IrCu intermetallic (space group No. 187)
functional: PBEsol
density of states within about 0.2 eV of the Fermi level: 1.196 states/eV per atom
mean Fermi velocity: 2.999 10⁵ m/s
shear modulus (Hill average): 96.29 GPa
Young's modulus (Hill average): 257.9 GPa
elastic constant C11: 468.7 GPa
elastic constant C12: 226.5 GPa

CsCl-type RuZr, -1.5% biaxial strain parallel to (001)
functional: PBEsol
resistivity times mean free path, ρλ (along c): 16.35 10⁻¹⁶ Ω m²
energy relative to the unstrained cell: 8.512 meV/atom
mean in-plane stress, positive in tension: -5.667 GPa